* gas-phase reaction In(CH3O)2F + CH3OH → In(CH3O)3 + HF: ωB97X-D3(BJ) reacting In-F bond length in reactant 1 1.96 Å, Mayer bond order (MBO) of the reactive In–F bond in the first reactant 0.82, Hirshfeld charge of In in the first reactant 0.86 e, length of the reacting H–O bond in the second reactant 0.96 Å, Mayer bond order of the reacting H-O bond in the second reactant 0.98